First-principles data

V₃Pd₂ [I4/mmm, tetragonal], neutral O interstitial (Oᵢ), 25 atoms/cell by HSE06 => mean density of states in a window of roughly ±0.4 eV centred on E_F 0.603 states/eV per atom
Cs₅Hg₁₉ [I4/m, tetragonal], Au incorporated on the Hg sublattice (Au_Hg) (4-fold site), 1 out of 19 by MS0 => mean density of states in a window of roughly ±0.4 eV centred on E_F 0.354 states/eV per atom
La₂Au₆Al [P3̄m1, trigonal], neutral Au antisite on the La site (Au_La), 27 atoms/cell by HSE06 => mean density of states in a window of roughly ±0.4 eV centred on E_F 0.320 states/eV per atom
SrCa₂YSe₄ [P2/m, monoclinic], neutral Ca antisite on the Se site (Ca_Se) (next to 3 Ca, 2 Sr and 1 Y), 32 atoms/cell by r2SCAN => mean density of states in a window of roughly ±0.4 eV centred on E_F 0.399 states/eV per atom
ScGe₃ [P6₃/mmc, hexagonal] by MVS => mean density of states in a window of roughly ±0.4 eV centred on E_F 0.443 states/eV per atom
Zr₅Cu₂In [I4/mmm, tetragonal] by PBEsol => mean density of states in a window of roughly ±0.4 eV centred on E_F 0.901 states/eV per atom
BaScO₃ [Pm3̄m, cubic], Bi incorporated on the Sc sublattice (Bi_Sc), 1 out of 8 by TM => mean density of states in a window of roughly ±0.4 eV centred on E_F 0.864 states/eV per atom
Ag₂In [P6̄2m, hexagonal], Cd incorporated on the In sublattice (Cd_In) (site 1 of 2), 16.7% Cd doping by OFR2 (remark: doubtful: the k-mesh, or the interpolation on it, may be too coarse) => mean density of states in a window of roughly ±0.4 eV centred on E_F 0.235 states/eV per atom
Sc₂C [P3̄m1, trigonal], Cd incorporated on the Sc sublattice (Cd_Sc), 1 out of 18 by rev-vdW-DF2 => mean density of states in a window of roughly ±0.4 eV centred on E_F 0.766 states/eV per atom
A15 Ta3Au [Pm-3n] by r2SCAN+SOC => mean density of states in a window of roughly ±0.4 eV centred on E_F 1.031 states/eV per atom
Pd₅Si [Cmcm, orthorhombic], Sb incorporated on the Si sublattice (Sb_Si), 1 out of 6 by r2SCAN => mean density of states in a window of roughly ±0.4 eV centred on E_F 0.663 states/eV per atom
Hf₅Te₈ [C2/m, monoclinic], neutral vacancy on the Hf sublattice (V_Hf) (site 3 of 3), 26 atoms/cell by PBEsol => mean density of states in a window of roughly ±0.4 eV centred on E_F 0.380 states/eV per atom